Simulation summary

| Crystal | Space group | Case | Method | Result |
|---|---|---|---|---|
| O₅SiZn₃ | P4/nmm | +1% biaxial strain in the (001) plane, other dimensions held | PBE | E_strained − E_unstrained 1.828 meV per atom; ⟨σ_∥⟩ (tension positive) 3.014 GPa |
| GdLaPd4 | F-43m | +2% biaxial strain in the (001) plane, other dimensions held | PET-OMat-S (machine-learned potential) | E_strained − E_unstrained 10.82 meV per atom; ⟨σ_∥⟩ (tension positive) 4.091 GPa |
| FeNi | P2/m | +2.25% shear strain between [100] and [010] | MACE-MPA-0 (machine-learned potential) | E_strained − E_unstrained 1.551 meV per atom; shear stress σ_s 1.933 GPa |
| Mg₃Ru₂ | P4₁32 | -1% biaxial strain in the (001) plane | PET-OMAD-S (machine-learned potential) | E_strained − E_unstrained 1.703 meV per atom; ⟨σ_∥⟩ (tension positive) -1.297 GPa |